## GaPt$_{2}$Ti [P6$_{3}$/mmc, no. 194]
HSE06 results
density of states within about 0.2 eV of the Fermi energy: 0.333 states/eV per atom

## Zn$_{3}$CuAgLa [P-6m2, no. 187]
SCAN+rVV10 results
remark: doubtful: it includes the strain energy of another functional's geometry
formation energy from the elements: -0.3 eV/atom

## cubic spinel In$_{2}$CdO$_{4}$
v2-sregTM results
computed bandgap energy: 1.2 eV

## MnK$_{2}$H$_{5}$ [P4/mmm, no. 123]
mBEEF results
remark: not the ground state; doubtful: it includes the strain energy of another functional's geometry
formation energy from the elements: -0.2 eV/atom

## PdCr$_{3}$N [Pm-3m, no. 221]
HSE06 results
computed bandgap energy: 0.0 eV

## AgCaSeBr [R-3m, no. 166]
HSE06+D3 results
computed smallest valence-to-conduction band gap at the same k-point: 2.643 eV

## AuLiBa$_{2}$As$_{2}$ [P-6m2, no. 187], +1% biaxial strain in the (10-10) plane
r2SCAN results
softest optical mode frequency at q = 0 (negative if unstable): 60.66 cm-1

## Cu$_{3}$AsS$_{4}$ [P-43m, no. 215], +2% uniaxial strain along [110]
WC results
computed bandgap energy: 0.0 eV
measured: unstrained Cu3AsS4 (phase not stated): band gap = 1.24 eV (298 K)

## Be$_{2}$SSe [I-42d, no. 122], +0.8% uniaxial strain along [100]
r2SCAN results
unit-cell edge length c: 10.01 Å
theoretical density: 3.379 g/cc
nearest-neighbor distance averaged over all atoms: 2.150 Å
shortest Be–neighbor distance in the first coordination shell: 2.124 Å
longest Be–neighbour distance in the first coordination sphere: 2.230 Å
mean transverse normal strain: -0.220 %

## ZnSiN$_{2}$ [I-42d, no. 122]
PBEsol+U results
K$_{0}$: 212 GPa

## RhHf [Pm-3m]
AM05 results
remark: without LO-TO splitting
highest optical phonon frequency at Γ: 151 cm-1

## NbLi$_{3}$S$_{3}$Te [R3m, no. 160], -1% biaxial strain in the (0001) plane
HSE06 results
computed bandgap energy: 3.1 eV

## Mo$_{3}$CrZrTi [R3m, no. 160]
PET-OMat-S (machine-learned potential) results
volume: 17 Å3/atom

## Cd$_{6}$SSe$_{2}$Te$_{3}$ [P3m1, no. 156]
r2SCAN results
computed bandgap energy: 0.6 eV

## Al$_{3}$Cu$_{2}$PdZr$_{3}$ [P-62m, no. 189]
LDA results
volume: 16 Å3/atom

## TlSbF$_{6}$ [C2/m, no. 12], +1% biaxial strain in the (001) plane, other dimensions held
sX-LDA results
computed bandgap energy: 4.9 eV

## BaAsO$_{3}$ [Fm-3m, no. 225]
PBEsol results
remark: doubtful: two programs disagree under PBEsol
computed bandgap energy: 0.4 eV

## kesterite ZnCu$_{2}$SiTe$_{4}$
r2SCAN results
remark: without LO-TO splitting
highest optical phonon frequency at Γ: 333 cm-1

## ZnPb$_{4}$TeSe$_{4}$ [I4/m, no. 87]
PET-OMAD-S (machine-learned potential) results
softest optical mode frequency at q = 0 (negative if unstable): -57.52 cm-1

## TaLi$_{7}$O$_{6}$ [R3, no. 146], -1.2% uniaxial strain along [0001]
PBEsol results
remark: without LO-TO splitting
highest optical phonon frequency at Γ: 745 cm-1

## ZrTiFeAl3 [R3m]
r2SCAN results
remark: doubtful
magnetization M: 0.2 μB/atom

## Pd$_{6}$CdMg$_{3}$Si$_{2}$ [R3m, no. 160]
r2SCAN results
volume: 16 Å3/atom

## Pd$_{3}$ZrSi$_{2}$ [P6/mmm, no. 191]
r2SCAN results
remark: without LO-TO splitting
highest optical phonon frequency at Γ: 402 cm-1

## Zn$_{3}$AuCa$_{2}$ [Cm, no. 8]
PET-OMat-S (machine-learned potential) results
softest optical mode frequency at q = 0 (negative if unstable): 65.47 cm-1